Simulation summary

KV3O5 [No. 2] by r2SCAN+U -> maximum local magnetic moment 1.49 μB, spontaneous magnetization 0.00 T, energy gain of the FM state over the most stable alternative spin configuration -34.8 meV per magnetic atom
GdPdBi [No. 216] by DFT (PBE) -> maximum local magnetic moment 6.96 μB, spontaneous magnetization 0.00 T, magnitude of the spin polarization at the Fermi level 0.0 %, energy gain of the FM state over the most stable alternative spin configuration -4 meV per magnetic atom
SnReCl8 [No. 3] by r2SCAN+rVV10 -> maximum local magnetic moment 1.57 μB, spontaneous magnetization 0.00 T, energy gain of the FM state over the most stable alternative spin configuration -22.3 meV per magnetic atom
Gd7O3N5 [No. 8] by DFT (PBE) -> maximum local magnetic moment 6.83 μB, spontaneous magnetization 0.34 T, energy gain of the FM state over the most stable alternative spin configuration -4 meV per magnetic atom
Cu2CrSnSe4 [No. 6] by DFT (r2SCAN) -> maximum local magnetic moment 3.20 μB, spontaneous magnetization 0.21 T, magnitude of the spin polarization at the Fermi level 21 %, energy gain of the FM state over the most stable alternative spin configuration 41 meV per magnetic atom
Heusler TiMnCo2 by DFT (r2SCAN) -> maximum local magnetic moment 3.35 μB, spontaneous magnetization 1.17 T, magnitude of the spin polarization at the Fermi level 84 %, energy gain of the FM state over the most stable alternative spin configuration 122 meV per magnetic atom
NbV3O8 [No. 71] by r2SCAN+U -> maximum local magnetic moment 1.42 μB, spontaneous magnetization 0.37 T, energy gain of the FM state over the most stable alternative spin configuration 6 meV per magnetic atom
Fe2Sb2O7 [No. 227] by r2SCAN+U -> maximum local magnetic moment 3.55 μB, spontaneous magnetization 0.00 T, energy gain of the FM state over the most stable alternative spin configuration -6 meV per magnetic atom
ZrMoPd6 [No. 123] by DFT (r2SCAN) -> maximum local magnetic moment 0.97 μB, spontaneous magnetization 0.00 T, magnitude of the spin polarization at the Fermi level 0.0 %, energy gain of the FM state over the most stable alternative spin configuration -15 meV per magnetic atom
Cs3Fe4(PO4)4 [No. 1] by DFT (r2SCAN) (remark: the magnetic order is undecided) -> maximum local magnetic moment 3.55 μB, spontaneous magnetization 0.43 T, magnitude of the spin polarization at the Fermi level 100 %
BaCo3O6 [No. 176] by DFT (r2SCAN) (remark: the magnetic order is undecided) -> maximum local magnetic moment 0.42 μB, spontaneous magnetization 0.00 T, energy gain of the FM state over the most stable alternative spin configuration 0.0 meV per magnetic atom
Rb2AgMoI6 [No. 225] by hybrid DFT (HSE06) -> maximum local magnetic moment 2.45 μB, spontaneous magnetization 0.00 T
PbCuO2 [Pmma] by DFT (r2SCAN) -> maximum local magnetic moment 0.50 μB, spontaneous magnetization 0.00 T, energy gain of the FM state over the most stable alternative spin configuration -62.7 meV per magnetic atom
KCaMn2O5 [No. 123] by DFT (r2SCAN) (remark: the magnetic order is undecided) -> maximum local magnetic moment 2.88 μB, spontaneous magnetization 0.00 T, energy gain of the FM state over the most stable alternative spin configuration -3.7 meV per magnetic atom
Cs2TlCrF6 [No. 225] by DFT (r2SCAN) (remark: the magnetic order is undecided) -> maximum local magnetic moment 2.41 μB, spontaneous magnetization 0.00 T, energy gain of the FM state over the most stable alternative spin configuration 0.0 meV per magnetic atom
Rb2MgCrF6 [P4/mmm] by r2SCAN+U -> maximum local magnetic moment 3.17 μB, spontaneous magnetization 0.00 T, energy gain of the FM state over the most stable alternative spin configuration -9 meV per magnetic atom
Gd2Co3Be [No. 166] by DFT (r2SCAN) -> maximum local magnetic moment 7.30 μB, spontaneous magnetization 1.36 T, magnitude of the spin polarization at the Fermi level 2 %
NiMoF6 [No. 148] by DFT (PBE) -> maximum local magnetic moment 1.54 μB, spontaneous magnetization 0.00 T
LaFePt4 [Cmmm] by DFT (r2SCAN) -> maximum local magnetic moment 3.32 μB, spontaneous magnetization 0.40 T, magnitude of the spin polarization at the Fermi level 23 %, energy gain of the FM state over the most stable alternative spin configuration 30 meV per magnetic atom
RbUBe4As4 [P4/mmm] by DFT (r2SCAN) -> maximum local magnetic moment 2.68 μB, magnitude of the spin polarization at the Fermi level 84 %
Co2CrAl [No. 225] by DFT (PBE) -> maximum local magnetic moment 1.45 μB, spontaneous magnetization 0.75 T, magnitude of the spin polarization at the Fermi level 100 %, energy gain of the FM state over the most stable alternative spin configuration 69 meV per magnetic atom; vs lab value: saturation moment per atom = 0.388 μB (ground state)
FeCoPd2 [No. 139] by DFT (r2SCAN) -> maximum local magnetic moment 3.36 μB, spontaneous magnetization 1.28 T, magnitude of the spin polarization at the Fermi level 43 %, energy gain of the FM state over the most stable alternative spin configuration 74 meV per magnetic atom
monoclinic V2O3 by r2SCAN+U -> maximum local magnetic moment 1.46 μB, spontaneous magnetization 0.00 T; vs lab value: ordered moment = 1.2 μB (monoclinic, for V, neutron diffraction)
MgCr2MoO6 [No. 146] by r2SCAN+rVV10 (remark: the magnetic order is undecided) -> maximum local magnetic moment 2.32 μB, spontaneous magnetization 0.00 T
NiMnO3 [No. 221] by DFT (r2SCAN) -> maximum local magnetic moment 4.49 μB, spontaneous magnetization 0.94 T, magnitude of the spin polarization at the Fermi level 79 %, energy gain of the FM state over the most stable alternative spin configuration -8 meV per magnetic atom; vs lab value: NiMnO3 (R-3): ordered moment = 2.2 μB (for Mn, neutron diffraction); NiMnO3 (ilmenite, R-3): saturation magnetisation = 0.126 T (298 K)
CoFe2S6 [No. 58] by r2SCAN+rVV10 -> maximum local magnetic moment 1.00 μB, spontaneous magnetization 0.09 T, magnitude of the spin polarization at the Fermi level 100 %, energy gain of the FM state over the most stable alternative spin configuration 21.7 meV per magnetic atom
HfMn3RuRh3 [No. 166] by DFT (r2SCAN) -> maximum local magnetic moment 3.82 μB, spontaneous magnetization 1.25 T, magnitude of the spin polarization at the Fermi level 71 %, energy gain of the FM state over the most stable alternative spin configuration 35.4 meV per magnetic atom
Co4RhH [No. 87] by DFT (r2SCAN) -> maximum local magnetic moment 1.93 μB, spontaneous magnetization 1.59 T, magnitude of the spin polarization at the Fermi level 73 %, energy gain of the FM state over the most stable alternative spin configuration 79 meV per magnetic atom
Fe3Co2 [No. 62] by DFT (PBE) -> maximum local magnetic moment 2.74 μB, spontaneous magnetization 2.31 T, magnitude of the spin polarization at the Fermi level 45 %, energy gain of the FM state over the most stable alternative spin configuration 108 meV per magnetic atom; vs lab value: Co0.4Fe0.6 (alloy): saturation magnetisation = 2.45 T (film, electrodeposited with boron reducer, as deposited)
FrMo3O8 [No. 164] by DFT (r2SCAN) -> maximum local magnetic moment 1.38 μB, spontaneous magnetization 0.00 T, energy gain of the FM state over the most stable alternative spin configuration -63 meV per magnetic atom
Ba2CrPuO6 [No. 225] by r2SCAN+U -> maximum local magnetic moment 2.64 μB, spontaneous magnetization 0.00 T, energy gain of the FM state over the most stable alternative spin configuration -62 meV per magnetic atom
GdAg2 [No. 139] by DFT (r2SCAN) -> maximum local magnetic moment 7.15 μB, spontaneous magnetization 0.00 T, magnitude of the spin polarization at the Fermi level 0.0 %, energy gain of the FM state over the most stable alternative spin configuration -14 meV per magnetic atom